Al2SbAs (space group P-4m2), interstitial Co, an ordered alloy | HSE06 (remark: this charge state isn't settled) | nearest-neighbour Co–Al distance, charge state +1: 2.66 Å